First-principles data

We ran HSE06 on fluorine substituting for oxygen neighboring yttrium substituting for hafnium in baddeleyite-type HfO2 (charge +1, spin 1/2, on the O site with 3 Hf at a mean 2.08 Å, about C1 symmetry, nucleus: Hf with 7 O at 2.04 to 2.24 Å, 2.15 Å from the atom with the most spin) (remark: the isotropic part lacks core polarization) and found that its principal ¹⁷⁷Hf hyperfine value (smallest in size) is -16.0 MHz, its principal ¹⁷⁷Hf hyperfine value (middle in size) is -16.7 MHz and its principal ¹⁷⁷Hf hyperfine value (largest in size) is -18.5 MHz.